Simulation summary

cubic TaSTe (F-43m) by PET-MAD-S 1.6 (machine-learned potential) → mean atomic volume 24.6 Å³ per atom